When the point defect N_{O} in rhombohedral Al2O3 (aluminum oxide) (R-3, #148) (1 in 24) is calculated with GGA-PBE, the substitution energy is 5.47 eV.

We ran MACE-MPA-0 (machine-learned potential) on P substituting for S in Bi3Te2S (P-3m1) (1 in 6) (remark: doubtful: it includes the strain energy of another functional's geometry) and found that its substitution energy is 1.28 eV.

We ran DFT-LDA on the point defect Cl_{Se} in hexagonal ordered MoSe0.5Te1.5 (P-6m2, #187) (1 in 6) (remark: doubtful: it includes the strain energy of another functional's geometry) and found that its substitution energy is 0.21 eV.

We ran PET-OMat-S (machine-learned potential) on the point defect Fe_{Cu} in tetragonal copper titanium sulfide (CuTi2S4) (I41/amd, #141) (1 in 4) and found that its substitution energy is 0.61 eV.